First-principles data

At the r²SCAN level, ScKTe4 (space group P4/nbm) shows a magnetic moment of 0.0 μ_B/atom.

According to DD-r²SCANH, Mg2SiO4 (space group Pmma) has an Eg^dir − Eg (DD-r2SCANH) of 0.00 eV.